Simulation summary

1. monoclinic Ba4Bi2O (P21/m), neutral V_Ba (site 3 of 3), calculated in a cell of 28 atoms: HSE06 hybrid DFT (remark: doubtful: the moment doesn't fit the electron count, so bands are partly filled on this k-mesh) computed maximum bandgap in the neighbourhood of the Fermi energy 0.596 eV, computed energy separation between the highest filled and lowest empty states 0.000 eV, net magnetic moment of the simulation cell (spin only) 1.25 μ_B, maximum atom-resolved spin moment 0.313 μ_B
2. tetragonal Sr3AlO4H (I4/mcm), N_O, 1 out of 16: B1WC computed maximum bandgap in the neighbourhood of the Fermi energy 2.865 eV, computed energy separation between the highest filled and lowest empty states 2.525 eV, net magnetic moment of the simulation cell (spin only) 1 μ_B, maximum atom-resolved spin moment 0.542 μ_B
3. wurtzite SiC: SCAN0 computed maximum bandgap in the neighbourhood of the Fermi energy 4.137 eV, computed energy separation between the highest filled and lowest empty states 4.137 eV [measured: band gap = 3.3 eV (2H)]
4. Al7As3Sb4 (R3m), neutral Sb-on-As antisite (site 2 of 3), 42-atom cell: DFT-LDA computed maximum bandgap in the neighbourhood of the Fermi energy 0.425 eV, computed energy separation between the highest filled and lowest empty states 0.425 eV